Crystal	Space group	Functional	E_form [eV atom⁻¹]
Cu2O(SeO3) (copper oxyselenite)	Cc	r²SCAN+U	-0.8